DFT results

According to PBEsol on HSE06 geometries, a pair made of a substitutional Ti impurity at the Zr site and a substitutional Hf impurity at the Zr site (Ti_Zr–Hf_Zr) in baddeleyite (zirconia) (charge -2, spin 1, about C1 symmetry, nucleus: Zr with 7 O at 1.98 to 2.32 Å, 3.93 Å from the atom with the most spin) (remark: hardly checked against measurements for such a metal; the isotropic part is numerically unsure by about 3 MHz; the isotropic part lacks core polarization) has an a_iso(⁹¹Zr) of 1.80 MHz. At the r2SCAN on HSE06 geometries level, a pair made of a substitutional W impurity at the Hf site and a substitutional Sr impurity at the Hf site (W_Hf–Sr_Hf) in HZO (Pc, monoclinic) (polar orthorhombic phase, Hf and Zr in alternate (001) planes, charge -2, spin 1, about C1 symmetry, nucleus: Zr with 7 O at 2.04 to 2.25 Å, 3.43 Å from the atom with the most spin) (remark: hardly checked against measurements for such a metal; the isotropic part is numerically unsure by about 3 MHz; the isotropic part lacks core polarization; in a test radical the isotropic part was over 25% off the all-electron value) shows an a_iso(⁹¹Zr) of -5.23 MHz.